Calculated properties

Calculations on a neutral molybdenum-site vacancy (site 1 of 2) in Mo₃CrN₄ (molybdenum chromium nitride) (P3̄m1) (calculated in a cell of 32 atoms) with DFT-PBEsol (remark: doubtful) yield a density of states within about 0.4 eV of the Fermi energy of 0.469 states/eV per atom, a spin polarisation near the Fermi level of 3.72 %, a total magnetic moment per cell of 0.317 μB and a highest spin moment of any atom of 1.485 μB.
With DFT-PBEsol, we obtain for a neutral C interstitial in W3Mn3C (Fd-3m) (28-atom cell) a density of states within about 0.4 eV of the Fermi energy of 0.871 states/eV per atom, a total magnetic moment per cell of 0.000 μB and a highest spin moment of any atom of 0.002 μB.
Calculations on ordered NbWS₀.₅Se₃.₅ (P3m1) with PBE+D3(BJ) yield a density of states within about 0.4 eV of the Fermi energy of 0.389 states/eV per atom.
With DFT-PBE, we obtain for arsenic incorporated on the phosphorus sublattice in ordered Ta₀.₅Nb₀.₅P (Imm2) (As doping level: 6.25%) a density of states within about 0.4 eV of the Fermi energy of 0.245 states/eV per atom.
Calculations on a neutral tungsten-site vacancy in ordered W₀.₂₅Mo₀.₇₅N (P3̄m1) (calculated in a cell of 32 atoms) with WC yield a density of states within about 0.4 eV of the Fermi energy of 0.379 states/eV per atom.
With DFT-PBEsol, we obtain for indium incorporated on the bismuth sublattice (site 1 of 2) in PtBiSb (platinum bismuth antimonide) (R3) (In doping level: 12.5%) a density of states within about 0.4 eV of the Fermi energy of 0.357 states/eV per atom.
With AM05, we obtain for a neutral C interstitial in Ge3C (P63mc) (32-atom cell) a density of states within about 0.4 eV of the Fermi energy of 0.222 states/eV per atom.
Calculations on hexagonal V₂N with DFT-PBEsol yield a density of states within about 0.4 eV of the Fermi energy of 0.586 states/eV per atom.
Calculations on germanium incorporated on the lead sublattice in SiPb (P6₃mc) (1-in-18 replacement) with DFT-PBE yield a density of states within about 0.4 eV of the Fermi energy of 0.136 states/eV per atom.
Calculations on Al substituting for Ti in TiSnSe4 (P-3m1) (under +1% of biaxial strain in the (0001) plane, 1 in 4) with DFT (LDA) yield a density of states within about 0.4 eV of the Fermi energy of 0.264 states/eV per atom.
With DFT-r2SCAN, we obtain for LaRuSi (P4/nmm) a density of states within about 0.4 eV of the Fermi energy of 0.653 states/eV per atom.
With DFT-PBE, we obtain for Ba5Ge3 (P4/ncc) (remark: doubtful: the average over energy may be far from the value at the Fermi level itself, and can even change the other way) a density of states within about 0.4 eV of the Fermi energy of 0.613 states/eV per atom.